According to DFT (r2SCAN), Ta3V2 (Fmmm, no. 69) has a volume per atom of 16.2 A^3/atom.
At the hybrid DFT (HSE06) level, PbCdSe2 (Pmc2_1, no. 26) (remark: doubtful: it includes the strain energy of another functional's geometry) shows a ΔH_f of -0.59 eV/atom.
According to DFT (r2SCAN), MnAu2 (Immm, no. 71) (cell parameters taken from MnPt2) has a lowest optical-branch frequency at the BZ center (negative for an imaginary mode) of 96.27 cm⁻¹.
At the r²SCAN0 level, YSc2GaN4 (Pm, no. 6) (cell parameters taken from YIn2GaN4) shows a calculated bandgap of 4.25 eV.
At the rev-vdW-DF2 level, Ba3As2P4N8O6 (P-1, no. 2) shows a volume per atom of 14.0 A^3/atom.
According to PET-OMat-S (machine-learned potential), Ti5Cr (P4/mmm, no. 123) (remark: without LO-TO splitting) has a highest optical phonon frequency at Γ of 244 cm⁻¹.
According to DFT (r2SCAN), B2 RuAl (Pm-3m) (+1% biaxial strain in the (110) plane, other dimensions held) has a mean nearest-neighbour distance of 2.591 angstrom, a distance from aluminum to the closest atom in its first coordination shell of 2.591 angstrom and a maximum first-shell Al–neighbour separation r_max of 2.608 angstrom.
At the DFT (PBEsol) level, GeHfO3 (R3m) shows a bulk modulus B_0 of 125 GPa.
At the DFT (r2SCAN) level, MgCu4In (F-43m) shows a mean density of states in a window of roughly ±0.2 eV centred on E_F of 0.432 states/eV per atom.
According to PET-OMat-S (machine-learned potential), LaCoCd5 (P4/mmm) (remark: without LO-TO splitting) has a highest optical phonon frequency at Γ of 169 cm⁻¹.
At the DFT (PBEsol) level, ZrMo3CN (Imm2) shows a lowest optical-branch frequency at the BZ center (negative for an imaginary mode) of 130.6 cm⁻¹, an e-ph coupling constant of 0.597 and a mean free path of electrons at 300 K of 3.596 nm.
At the DFT (PBEsol) level, AlAsO4 (I-4, no. 82) (biaxially strained by +2% in the (001) plane) shows an E(ε) − E(0) of 1.294 meV/atom and a mean in-plane normal stress in the tension-positive convention of 0.661 GPa.
According to DFT-LDA, Ta2AgPd3 (Pm) (remark: doubtful: it includes the strain energy of another functional's geometry) has a formation energy referenced to the Cmcm phases of TaPd2 and TaAg2 of -22.35 meV/atom.
According to hybrid DFT (HSE06), KScTe2 (R-3m) has a calculated bandgap of 1.61 eV.
At the SevenNet-l3i5 (machine-learned potential) level, Li4OBrI (I4mm, no. 107) (remark: doubtful: it relaxed to a cell whose proportions differ from the given one's by over 8%) shows a ΔH_f of -1.60 eV/atom.
At the DFT (PBEsol) level, Ba2SrBi2 (P-3m1, no. 164) shows a lowest optical-branch frequency at the BZ center (negative for an imaginary mode) of 48.53 cm⁻¹, an isotropic average of the lattice thermal conductivity tensor at 300 K of 0.884 W/m·K, an in-plane (⊥ c) lattice thermal conductivity at 300 K of 0.815 W/m·K, a lattice contribution to the c-axis thermal conductivity at 300 K of 1.020 W/m·K and an average lattice thermal conductivity of the isotopically pure crystal at 300 K of 0.884 W/m·K.